Simulation summary

When substitutional Pb on the Ge site in monoclinic Ca4GeN4 (P21/c, #14) (substituted fraction x = 1/4) is calculated with MACE-MPA-0 (machine-learned potential), the substitution energy E_sub is 3.22 eV.
We ran r2SCAN on the neutral Sc vacancy in tetragonal Sc2O2Se (I4/mmm, #139) (45-atom simulation cell, with respect to the elemental phases) and found that its formation energy E_f is 9.50 eV.